DFT results

r²SCAN predicts that Hf3Cu2Ga4 [C2/m] has a mean ε2 over 800–2500 nm (interband only, no Drude term) of 26.